the reaction SiHSiH* → 2 SiH* on Ru(10-11) by optB88-vdW//rev-vdW-DF2 (remark: the same calculation in rev-vdW-DF2 missed its lab check; an adsorbate has partly split) -> activation barrier from the adsorbed reactant 0.69 eV
reaction Mo((CH3)3CN)2(N(CH3)2)2* → Mo(CH3C(CH2)(CH3)N)((CH3)3CN)(N(CH3)2)2* + H* on Mo(110) precovered with 4.6 O per nm², supercell area of 1.75 nm² by optB88-vdW//rev-vdW-DF2 (remark: the same calculation in rev-vdW-DF2 missed its lab check on clean surfaces' barriers) -> activation barrier from the adsorbed reactant 1.20 eV, energy of the transition state relative to the gas-phase reactant -2.98 eV, energy of the transition state less that on the clean surface, both relative to the gas 0.85 eV